Computed values

According to HSE06-D3(BJ)//r²SCAN+rVV10, the reaction O-Hf(NEtMe)3* → O-HfH(NEtMe)2* + MeN=CHMe (β-hydride elimination; following O-H* + Hf(NEtMe)4 → O-Hf(NEtMe)3* + HNEtMe; the grafted Hf is bonded to two O of the surface) on hydroxylated monoclinic HfO2(-111) surface with terminal and bridging OH densities of 2.3 and 2.3 nm⁻², respectively (lateral cell area of 1.31 nm²) (remark: not checked against measurements) has an activation barrier of 2.13 eV, a reverse barrier (from the adsorbed products) of 0.34 eV and an overall barrier (largest rise from any state to a later one, desorption included) of 2.25 eV. At the r²SCAN+rVV10 level, the reaction N-H* + Si(nBu)(OH)3 → N-Si(nBu)(OH)2* + H2O (Si(nBu)(OH)3 = butyltrihydroxysilane) on amorphous Si3N4 with 4.3 NH2 and 4.3 NH per 100 Å² of surface (slab cell with a surface area of 1.16 nm²) (remark: this method missed its lab check on barriers; its edge-sharing tetrahedra may be unusually reactive; one patch of a glass that a learned potential made; the slab has a lower form) shows an activation barrier (from the adsorbed state) of 1.55 eV and a transition-state energy (relative to the separated reactants) of 0.11 eV. At the r²SCAN+rVV10 level, the reaction O-H* + Ru(C6H6)(chd) → O-Ru(chd)(C6H6·H)* (Ru(C6H6)(chd) = (benzene)(1,3-cyclohexadiene)ruthenium) on amorphous SiO2 surface bearing 4.1 OH groups per nm² (slab cell with a surface area of 1.45 nm²) (remark: this method missed its lab check on barriers; a lower path may exist; one patch of a glass that a learned potential made; the slab has a lower form) shows an activation barrier (from the adsorbed state) of 1.84 eV and a transition-state energy (relative to the separated reactants) of 0.76 eV. At the r²SCAN+rVV10 level, the ligand transfer F* + SiHCl(CH3)2 → Cl* + SiHF(CH3)2, which hands Cl to a top Hf atom (originally bonded to 6 F) on amorphous HfF4 (1.39 nm² cell) (remark: this method missed its lab check on barriers; one site of one small amorphous model) shows an activation barrier (from the adsorbed state) of 0.62 eV, a transition-state energy (relative to the separated reactants) of -0.26 eV, a reverse barrier (from the adsorbed products) of 0.81 eV and an overall barrier (largest rise from any state to a later one, desorption included) of 0.86 eV. According to optB88-vdW//r²SCAN+rVV10, the reaction Si-H* + SiMe3(NMe2) → Si-SiMe3* + HNMe2 (SiMe3(NMe2) = (dimethylamino)trimethylsilane) on H-terminated Si0.5Ge0.5(100)-(2×1) (one H per dimer atom) (slab cell with a surface area of 1.22 nm²) (remark: r2SCAN+rVV10 missed its lab check on barriers; one random arrangement of the alloy) has an activation barrier (from the adsorbed state) of 1.20 eV and a transition-state energy (relative to the separated reactants) of 0.58 eV. At the r²SCAN+rVV10 level, the reaction GeH2(g) + H* → GeH3* (insertion in a surface bond) at a surface Si atom on hydrogen-covered silicon (110) surface (lateral cell area of 1.25 nm²) (remark: not checked against measurements) shows an activation barrier (from the adsorbed state) of 0.16 eV, a transition-state energy (relative to the separated reactants) of -0.76 eV and a reverse barrier of 1.44 eV. At the optB88-vdW//r²SCAN+rVV10 level, the reaction IMe → C5H8N2* (in which its C bonds to the surface's N; IMe = 1,3-dimethylimidazol-2-ylidene) on bare TiN(100) (1.16 nm² cell) (remark: r2SCAN+rVV10 missed its lab check on barriers) shows an activation barrier (from the adsorbed state) of 0.85 eV and a transition-state energy (relative to the separated reactants) of -0.68 eV. According to rev-vdW-DF2//r²SCAN+rVV10, the reaction SiMe3(OMe) → SiMe3* + OMe* (SiMe3(OMe) = methoxytrimethylsilane) on amorphous Al2O3 with 7.2 OH per nm² (1.11 nm² cell) (remark: r2SCAN+rVV10 missed its lab check on barriers; one patch of a glass that a learned potential made; the slab has a lower form) has an activation barrier (from the adsorbed state) of 1.14 eV and a transition-state energy (relative to the separated reactants) of 0.09 eV. According to r²SCAN+rVV10, the reaction C2H4(g) → C2H4* (addition to dangling bonds; one C atom bonds to the bare site) at a bare C atom on 4H-SiC (000-1) surface with the remaining sites H-covered (next to an H-covered C atom, in-plane cell area 0.98 nm²) (remark: this method missed its lab check on barriers) has an activation barrier (from the adsorbed state) of 0.10 eV, a transition-state energy (relative to the separated reactants) of -0.10 eV, a reverse barrier of 0.80 eV and an overall barrier (largest rise from any state to a later one) of 0.10 eV. At the optB88-vdW//r²SCAN+rVV10 level, the reaction SiH2(NEt2)2 → SiH2(NEt2)* + NEt2* (SiH2(NEt2)2 = bis(diethylamino)silane) on bare W(110) surface (slab cell with a surface area of 1.13 nm²) (remark: r2SCAN+rVV10 missed its lab check on barriers; crowded by its periodic images) shows an activation barrier (from the adsorbed state) of 0.39 eV and a transition-state energy (relative to the separated reactants) of -3.02 eV. At the RPBE//r²SCAN+rVV10 level, the etch step (*NH)2(*O)SiF + HF(g) → (*NH)(*O)SiF2 + *NH2 (HF breaking the Si-N back bond) on a-Si2N2O (1.7 NH2 nm⁻², 3.4 OH nm⁻², 3.4 NH nm⁻²) (site: Si, initial bonds (Å): F 1.59, O 1.64, N 1.69, N 1.71, bond broken: 1.71 Å, cell area: 1.18 nm²) (remark: r2SCAN+rVV10 missed its lab check on barriers; its edge-sharing tetrahedra may be unusually reactive; one patch of a glass that a learned potential made; one site of one small amorphous model; the surface is metastable, as it has a lower form) shows an activation barrier (from the adsorbed state) of 1.03 eV, a transition-state energy (relative to the separated reactants) of 0.67 eV and a reverse barrier of 1.36 eV.